Formula, Space group, Case, Theory, Remark, Formation energy [eV/atom]
Sn₃ZrS₈, "R3̄m, #166", -, PBEsol, -, -0.67
Ti₃Zr₂N₅, "I4/mmm, #139", -, r2SCAN, -, -1.91
ZnCdMgO₃, "P3m1, #156", -, PBEsol, -, -1.66
In₄Co₉Gd, "I4/mcm, #140", -, PBE+U, -, 0.07
CdP₂, "I4₁22, #98", -, r2SCAN, doubtful: it includes the strain energy of another functional's geometry, -0.17
WMoS₄, "P6̄m2, #187", -, r2SCAN, doubtful: it includes the strain energy of another functional's geometry, -0.95
Mg2CdZn2O5, R3m, R3m order with 10% unlike pairs, PBE, -, -1.80
Fe₂VHf₃Si₆, "Immm, #71", -, PBE, -, -0.65
ZrAl₂PbO₆, "P3̄m1, #164", -, PBE, -, -2.52
AlGa₃P₄, "P3m1, #156", -, PBE, -, -0.47
Ta₂SrLi₂O₇, "I4/mmm, #139", -, PBE, -, -2.80
Al₄GaBN₆, "Cm, #8", -, PBE+D3, doubtful: it includes the strain energy of another functional's geometry, -1.14
WZrK₂O₆, "P4/mmm, #123", -, r2SCAN, doubtful: it includes the strain energy of another functional's geometry, -2.69
Mo₃LiSe₆, "P3̄m1, #164", -, PET-OMat-S (machine-learned potential), doubtful: it includes the strain energy of another functional's geometry, -0.49
WNbSe₂Te₂, "P3m1, #156", -, r2SCAN+rVV10, doubtful: it includes the strain energy of another functional's geometry, -0.50
Cu2GaAlSe4, I-4, -, PBE, -, -0.55